DFT-PBEsol gives grain boundary diffusion of Zn along the Σ5 (310)[001] symmetric tilt grain boundary in fcc Rh (remark: the same calculation in r2SCAN missed its lab check) an activation energy including any defect formation (along [001]) of 2.26 eV. RPBE predicts that Ni diffusion along the (10-12)[1-210] symmetric tilt grain boundary in hcp Ru (remark: the same calculation in r2SCAN missed its lab check) has an activation energy including any defect formation (along [1-210]) of 3.69 eV and an activation energy including any defect formation (along [10-1-1]) of 3.78 eV. DFT-r2SCAN predicts that Th diffusion along the Σ11 (113)[1-10] symmetric tilt grain boundary in fcc Ir (remark: this method missed its lab check) has an activation energy including any defect formation (along [1-10]) of 4.42 eV, an activation energy including any defect formation (along [33-2]) of 4.87 eV, an activation energy in the easiest direction minus the bulk's of 1.42 eV and an activation energy in the easiest direction minus the bulk's, plus the segregation energy of -1.51 eV.